Calculated properties

Crystal; Symmetry; Theory; Result
PbAl7Ga7ZnAs16; C2, no. 5; HSE06; cell volume per atom 23 A^3/atom
Ag3Ba4Si20; P-43n, no. 218; r²SCAN; "G 46 GPa; Young modulus 114 GPa"
RbNbO3 (rubidium niobate); P2/c, no. 13; r²SCAN; net magnetization 0.0 μB/atom
Ti5Si2As2; Cmce, no. 64; r²SCAN; cell volume per atom 16 A^3/atom